DFT results

BaNbP2 (R-3m) by OFR2 -> formation energy -0.90 eV per atom
tetragonal Pd6Si (P4/mmm, No. 123) by r²SCAN -> formation energy -0.36 eV per atom
tetragonal SnZn2SiSb4 (I-4, No. 82) by r²SCAN -> formation energy -0.06 eV per atom
tetragonal USb2 (P4/nmm, No. 129) by GGA-PBEsol (remark: not the ground state) -> formation energy -0.20 eV per atom [experimental value: formation enthalpy = -176 kJ/mol (298 K)]
Ga2Al2BP5 (R3m) by r²SCAN -> formation energy -0.44 eV per atom
tetragonal TiHfSi (P4/nmm, No. 129) by SCAN+rVV10 -> formation energy -0.74 eV per atom
monoclinic PtTiS4 (P2/m, No. 10) by r2SCAN+D3(BJ) -> formation energy -0.97 eV per atom
Zr2AuAl3 (R-3m) by GGA-PBEsol -> formation energy -0.65 eV per atom
cubic Al12Hf (Fm-3m, No. 225) by GGA-PBEsol -> formation energy 0.69 eV per atom
orthorhombic NiRu3 (Imm2, No. 44) by GGA-PBEsol -> formation energy 0.11 eV per atom
Cs2InH5 (P4/mmm) by GGA-PBEsol -> formation energy -0.13 eV per atom
GaAl3BN5 (Cm) by GGA-PBEsol -> formation energy -1.14 eV per atom
V6Fe11B5 (C2/m) by GGA-PBE -> formation energy -0.23 eV per atom
monoclinic Hf3Co2Ge4 (C2/m, No. 12) by BEEF-vdW (remark: doubtful: it includes the strain energy of another functional's geometry) -> formation energy -0.47 eV per atom
Ti2SiGe3 (C2) by r²SCAN -> formation energy -0.41 eV per atom
monoclinic Mo4Ta2Ti (C2/m, No. 12) by WC (remark: doubtful: it includes the strain energy of another functional's geometry) -> formation energy -0.11 eV per atom
monoclinic AlYN2 (C2/m, No. 12) by SevenNet-l3i5+D3(BJ) (machine-learned potential) -> formation energy -1.42 eV per atom
tetragonal IrCoTa2Si2 (P-4m2, No. 115) by r²SCAN -> formation energy -0.70 eV per atom
orthorhombic Ni5Ir7 (Pmm2, No. 25) by HSE (remark: doubtful: it includes the strain energy of another functional's geometry) -> formation energy 0.14 eV per atom
V4ZnSnC2 (P-6m2) by PET-OMat-S (machine-learned potential) -> formation energy -0.37 eV per atom
tetragonal In4CuNi5 (P4/mmm, No. 123) by vdW-DF-cx (remark: doubtful: it includes the strain energy of another functional's geometry) -> formation energy -0.04 eV per atom
In4B2N5As (P3m1) by MACE-MPA-0 (machine-learned potential) (remark: doubtful: it includes the strain energy of another functional's geometry) -> formation energy 0.26 eV per atom
CSe2 (Pa-3) by r2SCAN+rVV10 (remark: doubtful: it includes the strain energy of another functional's geometry) -> formation energy 0.69 eV per atom
monoclinic Mo3ReSSe7 (Pm, No. 6) by r2SCAN+D3(BJ) -> formation energy -0.64 eV per atom